First-principles data

Q: What does DFT-PBEsol give for BaPtAl2 [Cmcm]?
A: The lowest optical phonon at the zone centre (negative if imaginary) is 56.77 cm⁻¹.

Q: What does MS-B86bl give for the (010) surface of Ca2PtP [Amm2] (8.6 Å film)?
A: The work function is 2.77 eV.